[PBEsol+DMFT] CaNi2Ga2 [Fmmm]: max. long-lived d moment (PM state) = 0.059 μ_B, maximum instantaneous local moment of a d shell = 0.966 μ_B, quasiparticle mass enhancement = 1.194
[DFT-PBEsol] CrMnRuSb [F4̄3m] (remark: doubtful; without LO-TO splitting): maximum zone-center phonon frequency (no LO-TO splitting) = 245 cm⁻¹
[DFT-HSE06] Ga₂S₂Te [I4₁md], Mo_Ga center, site fraction 1/16 (remark: doubtful: the run may have ended in a false, metastable or unconverged electronic or spin state): theoretical widest gap in the density of states around E_F = 1.217 eV, theoretical E_LUMO − E_HOMO = 1.217 eV, total spin moment per cell = 1 μ_B, largest single-site spin moment (m_max) = 0.693 μ_B
[r2SCAN+rVV10] Ta₅Mo₄Ni [P4/mmm], (101) slab, film thickness 9.4 Å: vacuum work function = 3.67 eV
[LDA+U] half-Heusler VRuSb [F4̄3m], Ir_Ru center, site fraction 1/8 (remark: doubtful): theoretical widest gap in the density of states around E_F = 0.419 eV
[SOGGA11] chalcopyrite CuInS2 [I-42d], Ru substituting for In, 1 in 8: total spin moment per cell = 0.909 μ_B, largest single-site spin moment (m_max) = 0.504 μ_B
[SOGGA] VNi2Te3 [P21/m], sheet, 2 layers: vacuum work function = 4.56 eV
[r2SCAN+D3(BJ)] 4Ha-TaSe₂, W_Ta center (site 2 of 3), site fraction 1/16: cell length a = 3.443 Å, c lattice constant = 25.69 Å, doped-site bond distance d_avg, averaged over the 6 nearest neighbours = 2.558 Å, change in cell volume per atom = -0.311 %
[DFT-PBEsol] Ba₂WInO₆ [Fm3̄m], Wᵢ× center, vs. pure elements, 30 atoms/cell: formation energy E_f = 7.88 eV
[DFT-PBEsol] GdFeSi [P4/nmm], V_Si× center, 24 atoms per supercell (remark: doubtful): DOS within ~0.4 eV of E_F = 1.003 states/eV per atom, spin polarization near E_F = 16.28 %, total spin moment per cell = 54.91 μ_B, largest single-site spin moment (m_max) = 7.093 μ_B
[DFT-r2SCAN] MnFe₂ZnN [P4/mmm]: cell length a = 3.771 Å, c lattice constant = 4.018 Å, calculated density = 7.150 g cm⁻³, average nearest-neighbor distance ⟨d_NN⟩ = 2.066 Å, mean Zn–neighbor distance (12 nearest neighbors) = 2.726 Å
[AM05] CsTiSeS2 [P-1], (100) surface, 10.8 Å film: conduction band minimum below the vacuum level = 3.74 eV
[rVV10] Ca₃Mn₆S₂I₁₆ [C2/m], near configuration: total spin moment per cell = 28 μ_B, largest single-site spin moment (m_max) = 4.506 μ_B, E_int of the pair (< 0 for attraction) = -0.519 eV
[DFT-r2SCAN] Mg₂Eu, (101̄0)-cut slab, about 11 Å thick, with strontium in place of the outermost europium: DOS within ~0.2 eV of E_F = 0.827 states/eV per atom, spin polarization near E_F = 19.70 %, largest single-site spin moment (m_max) = 7.143 μ_B
[DFT-HSE06] Cs₂SnCl₃Br [I4mm], (100) slab, film thickness 11.0 Å: specific surface energy = 0.08 J m-2
[DFT-PBEsol] Ti₆Ir₇Al₁₆ [Fm3̄m]: E_form = -0.75 eV atom⁻¹
[MACE-MPA-0 (machine-learned potential)] NbNi [P4/nmm]: bulk elastic modulus = 148 GPa
[DFT-r2SCAN] CaSiF₆ [Fm3̄m], V_Si× center, 32 atoms per supercell: average outward displacement of the defect's nearest neighbors = -0.024 Å, max. displacement of host atoms = 0.024 Å
[DFT-r2SCAN] corundum-type Ga₂O₃, Cd_Ga center, site fraction 1/28: cell length a = 5.008 Å, c lattice constant = 13.49 Å, doped-site bond distance d_avg, averaged over the 6 nearest neighbours = 2.189 Å, change in cell volume per atom = 1.312 %
[DFT-PBEsol] La6PSb5 [C2/m], (010) surface, 20.3 Å film: specific surface energy = 1.00 J m-2
[DFT-HSE06] baryte (BaSO₄), (001) slab, film thickness 10.7 Å: average nearest-neighbor distance ⟨d_NN⟩ = 1.686 Å, separation of the film's two opposite outermost atomic planes = 10.00 Å, separation of the closest pair of atoms = 1.448 Å
[DFT-PBEsol] Ag₂GeO₃ [Cmc2₁], (100) slab, film thickness 14.5 Å: specific surface energy = 0.23 J m-2
[MACE-MPA-0 (machine-learned potential)] CoNiCu₂ [R3̄m]: E_form = 0.07 eV atom⁻¹
[DFT-r2SCAN] enargite-type Cu₃PS₄, Pd_Cu center (site 1 of 2), site fraction 1/12: substitution energy = 0.87 eV